Calculated properties

Formula	Symmetry	System	Method	K_0 [GPa]
ordered In0.125Ga0.875Se0.875S0.125	No. 156	-	PET-OMAD-S+D3(BJ) (machine-learned potential)	38
Rb2BaZn2S4	No. 12	-	SevenNet-0 (machine-learned potential)	25
Ga5Al2N5Sb2	R3m	-	MACE-MPA-0 (machine-learned potential)	75
Ru8Ga	No. 139	on the lattice of Cu8Ga	PET-OMat-S (machine-learned potential)	523
Zr2V4TaMoGe4	I4mm	on the lattice of Zr2Ti4TaMoGe4	PET-OMAD-S (machine-learned potential)	132
ordered ErTe0.5S0.5	No. 166	-	PET-OMat-S (machine-learned potential)	77
V4Fe2NiPtSn4	No. 82	-	MACE-MPA-0 (machine-learned potential)	130
RbAgC2	No. 131	on the lattice of CsAgC2	r2SCAN	20